Formula	Space group	Theory	Result
monoclinic CdBrF	P2₁/m	r2SCAN+rVV10 shifted to the HSE06 gap	refractive index at 589 nm in a direction 27° from the a axis 1.81; index of refraction at 589 nm for light polarized 52° from the c-axis 1.87; refractive index along the b axis at 589 nm 1.87
monoclinic silver magnesium manganese oxide (Ag₂MgMnO₄)	P2/m	r2SCAN+U shifted to the HSE06 gap	index of refraction at 589 nm for light polarized 7° from the c-axis 2.81; refractive index n for 589 nm light polarised nearly normal to the b–c plane 2.91; refractive index along the b axis at 589 nm 3.02
orthorhombic cesium silver bromide (CsAg₂Br₃)	Cmcm	r2SCAN+rVV10 shifted to the HSE06 gap	n (E ∥ a, λ = 589 nm) 1.94; refractive index along the b axis at 589 nm 1.96; refractive index along the c axis at 589 nm 1.93
trigonal sodium tin phosphide (NaSnP)	P3m1	r2SCAN+rVV10 shifted to the HSE06 gap	refractive index for 589 nm light polarised normal to the c axis 4.10; refractive index along the c axis at 589 nm 3.68
rhombohedral PmSI	R3̄m	r2SCAN+rVV10 shifted to the HSE06 gap	refractive index for 589 nm light polarised normal to the c axis 2.38; refractive index along the c axis at 589 nm 2.31
tetragonal lithium indium aluminum telluride (Li₂InAlTe₄)	I4̄	r2SCAN+rVV10 shifted to the HSE06 gap	refractive index for 589 nm light polarised normal to the c axis 2.72; refractive index along the c axis at 589 nm 2.75
triclinic C₁₈H₂₄I₂	P1̄	r2SCAN+rVV10 shifted to the HSE06 gap	n(589 nm) at 39° from the b axis 1.77; index of refraction at 589 nm for light polarized 30° from the c-axis 1.78; n(589 nm) at 51° from the b axis 2.06
monoclinic Ni₂Si(P₂O₇)₂	C2/c	r2SCAN+U shifted to the HSE06 gap	index of refraction at 589 nm for light polarized 26° from the c-axis 1.62; refractive index at 589 nm in a direction 40° from the a axis 1.64; refractive index along the b axis at 589 nm 1.65